Computed values

Compound; Symmetry; Case; Method; net spin magnetization summed over all B sites [electrons]; net spin magnetization summed over all N sites [electrons]; net spin magnetization summed over all Si sites [electrons]
h-BN; P63/mmc; Si substitutional on B adjacent to a B vacancy defect, charge state -3, total spin S = 1/2, near-C1 symmetry, experimental lattice constants; DD-PBE0 on HSE06 geometries; 0.16; 0.28; 0.55